DFT results

## a-SiO2 with an OH site density of 4.1 sites/nm², (cyclopentadienyl)tris(dimethylamido)hafnium adsorbed on a full inhibitor layer of butyltrihydroxysilane (bound by Si(nBu)(OH)3 + H* → SiC4H11O2* + H2O; 2.8 per nm²), supercell area 1.45 nm², p_gas = 10 Pa
transition-state theory on optB88-vdW//r2SCAN+rVV10 results
remark: not checked against measurements; one patch of a glass that a learned potential made; the slab has a lower form; with estimated vibrations
log10 of the equilibrium fractional coverage by the intact molecule, ignoring reactions (250 °C): -3.3